Compound	Symmetry	System	Theory	Remark	Result
Sr6SeTe5	C2/m, #12	neutral vacant Te site (site 1 of 3), supercell size: 36 atoms	DFT-r2SCAN	-	total magnetization of the cell 0.000 μB; largest local magnetic moment (spin contribution) 0.000 μB
Y4AuAl3	P4/mmm, #123	-	DFT-PBEsol	-	incompressibility 73 GPa
HfPd3Al2	P-3m1	(10-10) surface, 11.5 Å film	DFT-PBEsol	-	density of states N(E) averaged over approximately EF ± 0.2 eV 0.512 states/eV per atom
TiCrAlC	P-6m2	(11-20) surface, 7.3 Å film	DFT-PBEsol	-	vacuum work function 3.63 eV
gadolinium titanate pyrochlore	-	La incorporated on the Gd sublattice, site fraction 1/8	DFT-PBEsol	-	a-axis lattice constant 10.16 Å; average distance from the impurity site to the 2 nearest atoms 2.288 Å; volume change per atom 1.192 %
LaAuZnAs2	P3m1, #156	Cd incorporated on the Zn sublattice, site fraction 1/9	BEEF-vdW	-	density of states N(E) averaged over approximately EF ± 0.4 eV 0.110 states/eV per atom
YbCr2Si2(100) surface	I4/mmm, #139	5.6 Å thick layer	mBEEF	doubtful; 4f levels left out	calculated band gap Eg 0.00 eV
ScTi2Co3	P4/mmm, #123	-	DFT-r2SCAN	-	atomic volume 14.1 Å^3/atom